Simulation summary

r²SCAN run on a-InGaZnO4 at a low density of 5.53 g/cm³, O atom (bonded to 1 In and 2 Ga; 3.15 Å from the defect) at an O vacancy (charge +2; the missing O was bonded to 2 In and 1 Ga; nearest metals In at 2.5 Å, Ga at 3.0 Å, In at 3.0 Å, Zn at 3.1 Å and In at 3.3 Å) (remark: not checked against measurements; a learned potential made the glass; without the cell's charged background, about 0.2 eV higher per unit of positive charge; with the core hole its sign may differ) finished: initial-state O 1s binding-energy shift (relative to its element's mean in the defect-free film) = -0.04 eV, initial-state O 1s binding-energy shift (relative to the same atom without the defect) = -0.13 eV